(100)-oriented BaZnTiSe4 surface in P4/nbm, film thickness 16.3 Å / HISS / ionization potential (IP): 6.72 eV